DFT results

DD-r2SCAN gives an As substitutional on O (As_O) in monoclinic ZrO2 (4-fold Zr-coordinated O site, mean distance 2.21 Å, total magnetic moment 1 μB for q = +4 and 0 μB for q = +3) (remark: it has rearranged away from the named sites; one charge is never the lowest (negative U); such values missed their lab check) an emission FWHM at 0 K for electron capture in charge state +4 of 0.51 eV.

DD-r2SCAN predicts that a Ni substitutional on Ti (Ni_Ti) in tetragonal SrTiO3 (M_tot = 0 μ_B at q = 0, M_tot = 1 μ_B at q = -1) (remark: one charge is never the lowest (negative U); depends on the cell's size; may include a distortion of the host itself; such values missed their lab check) has an emission FWHM at 0 K for electron capture in charge state 0 of 0.55 eV.

HISS predicts that a substitutional Rh impurity (Rh_C) in diamond (C) (M_tot = 1 μ_B at q = 0, M_tot = 0 μ_B at q = -1) (remark: the spin is unsure; such values missed their lab check) has an emission FWHM at 0 K for hole capture in charge state -1 of 0.25 eV.

HISS gives a N–N defect pair (N_O–N_O) in baddeleyite-type HfO2 (O sites with 4 Hf ligands, mean bond length 2.20 Å, and 4 Hf ligands, mean bond length 2.20 Å, net spin moment 1 μB when the charge is -1 and 0 μB when it is -2, metastable geometry at charge -2) (remark: one charge is never the lowest (negative U); the pair isn't bound at some charges; the host also self-traps holes; such values missed their lab check) an emission FWHM at 0 K for hole capture in charge state -2 of 0.50 eV.

HISS predicts that a Ge–S defect pair (Ge_Si–S_Si) in Si (M_tot = 0 μ_B at q = +2, M_tot = 1 μ_B at q = +1) (remark: such values missed their lab check) has an emission FWHM at 0 K for hole capture in charge state +1 of 0.14 eV.

DD-r2SCAN gives Mg on Si's site next to interstitial C in 4H-SiC (P63mc) (on the quasi-cubic site of Si, net spin 0 μB at charge +2 and 1 μB at charge +1, in a metastable form at charge +2) (remark: it has rearranged away from the named sites; the same atoms are lower as another defect; such values missed their lab check) an emission FWHM at 0 K for electron capture in charge state +2 of 0.44 eV.

DD-r2SCAN predicts that a Pd substitutional on Ga (Pd_Ga) in GaP (M_tot = 2 μ_B at q = -1, M_tot = 1 μ_B at q = -2) (remark: the spin is unsure; such values missed their lab check) has an emission FWHM at 0 K for electron capture in charge state -1 of 0.13 eV and an emission FWHM at 0 K for hole capture in charge state -2 of 0.14 eV.

r2SCAN meta-GGA predicts that a Mg–vacancy defect pair (Mg_Si–V_O) in alpha-quartz SiO2 (P3221, trigonal) (M_tot = 1 μ_B at q = +1, M_tot = 0 μ_B at q = 0) (remark: such values missed their lab check) has an emission FWHM at 0 K for electron capture in charge state +1 of 0.56 eV.

DD-r2SCAN gives a Ta substitutional on Al (Ta_Al) in α-Al2O3 (N↑ − N↓ equivalent to 1 μB at q = -3 and 0 μB at q = -4, higher-lying local minimum at q = -4) (remark: one charge is never the lowest (negative U); such values missed their lab check) an emission FWHM at 0 K for hole capture in charge state -4 of 0.67 eV.

HSE06 hybrid DFT predicts that H in an interstitial position (H_i) in ZnTe (M_tot = 0 μ_B at q = +1, M_tot = 1 μ_B at q = 0) (remark: one charge is never the lowest (negative U); such values missed their lab check) has an emission FWHM at 0 K for hole capture in charge state 0 of 0.23 eV.

HISS predicts that a Ru substitutional on Zn (Ru_Zn) in ZnO (M_tot = 5 μ_B at q = +1, M_tot = 4 μ_B at q = 0) (remark: such values missed their lab check) has an emission FWHM at 0 K for hole capture in charge state 0 of 0.52 eV.

DD-r2SCAN predicts that Cr on La's site in hexagonal La2O3 (P-3m1) (net spin 2 μB at charge +1 and 3 μB at charge 0) (remark: the host also self-traps holes; such values missed their lab check) has an emission FWHM at 0 K for hole capture in charge state 0 of 0.60 eV.

DD-r2SCAN predicts that a Hg substitutional on Ti (Hg_Ti) in rutile (TiO2) (M_tot = 1 μ_B at q = +1, M_tot = 0 μ_B at q = 0) (remark: one charge is never the lowest (negative U); depends on the cell's size; such values missed their lab check) has an emission FWHM at 0 K for electron capture in charge state +1 of 0.51 eV.

DD-r2SCAN predicts that a F–H defect pair (F_O–H_i) in HfZrO4 (Pc, monoclinic) (1Hf+2Zr-coordinated O site (mean 2.11 Å), net spin polarization 0 μB in the 0 charge state and 1 μB in the -1 charge state) (remark: one charge is never the lowest (negative U); the host also self-traps holes; such values missed their lab check) has an emission FWHM at 0 K for hole capture in charge state -1 of 0.46 eV.

HISS gives a Sn substitutional on Y (Sn_Y) in cubic Y2O3 (Ia-3, cubic) (6-fold O-coordinated Y site, mean distance 2.28 Å, total magnetic moment 0 μB for q = +1 and 1 μB for q = 0) (remark: one charge is never the lowest (negative U); the host also self-traps holes; such values missed their lab check) an emission FWHM at 0 K for hole capture in charge state 0 of 0.73 eV.

HSE06 hybrid DFT predicts that Sb on Si's site in Si2N2O (Cmc21) (net spin 0 μB at charge -1 and 1 μB at charge -2) (remark: one charge is never the lowest (negative U); the same atoms are lower as another defect; such values missed their lab check) has an emission FWHM at 0 K for hole capture in charge state -2 of 0.55 eV.

HSE06 hybrid DFT gives a C–vacancy defect pair (C_Si–V_N) in β-Si3N4 (N site in a shell of 3 Si, mean radius 1.74 Å, charge states -2 and -3 with net moments of 1 μB and 0 μB respectively, the -3 state being metastable) (remark: the same atoms are lower as another defect; such values missed their lab check) an emission FWHM at 0 K for hole capture in charge state -3 of 0.59 eV.

r2SCAN meta-GGA gives a Ti–H defect pair (Ti_Al–H_i) in AlN (N↑ − N↓ equivalent to 1 μB at q = +1 and 0 μB at q = 0, higher-lying local minimum at q = +1) (remark: one charge is never the lowest (negative U); such values missed their lab check) an emission FWHM at 0 K for electron capture in charge state +1 of 0.72 eV.

HSE06 hybrid DFT predicts that a Si-vacancy complex (Si_Ge–V_Ge) in Ge (M_tot = 1 μ_B at q = -1, M_tot = 2 μ_B at q = -2) (remark: the spin is unsure; the pair isn't bound at some charges; such values missed their lab check) has an emission FWHM at 0 K for electron capture in charge state -1 of 0.08 eV.